Computed values

[DFT-r2SCAN] MoSi in P4/nmm: shear modulus G = 158 GPa, modulus of elasticity = 388 GPa
[DFT-r2SCAN] Pt2Ca3Si2 in Pbcm: shear modulus G = 41 GPa, modulus of elasticity = 105 GPa
[DFT-r2SCAN] AuCuF5 in P-1: shear modulus G = 17 GPa, modulus of elasticity = 46 GPa
[r²SCAN+rVV10] K2N2O5 in P1: shear modulus G = 7 GPa, modulus of elasticity = 18 GPa
[r²SCAN+rVV10] GaNaP in C2/m: shear modulus G = 23 GPa, modulus of elasticity = 57 GPa
[DFT-r2SCAN] HfYN2 in R-3m: shear modulus G = 164 GPa, modulus of elasticity = 396 GPa
[DFT-r2SCAN] Ti2Cu2Nd2Ba2O11 in P4/mmm: shear modulus G = 84 GPa, modulus of elasticity = 211 GPa
[r²SCAN+rVV10] MnMgTe2 in P-3m1: shear modulus G = 25 GPa, modulus of elasticity = 65 GPa
[r²SCAN+rVV10] CdC6H9N9·3H2O in Cc: shear modulus G = 8 GPa, modulus of elasticity = 21 GPa
[DFT-r2SCAN] Li5ICl4 in R-3m: shear modulus G = 20 GPa, modulus of elasticity = 48 GPa
[DFT-r2SCAN] AgBaO2 in P4/mmm: shear modulus G = 51 GPa, modulus of elasticity = 129 GPa
[DFT-r2SCAN] GaTi2N MAX phase: shear modulus G = 121 GPa, modulus of elasticity = 294 GPa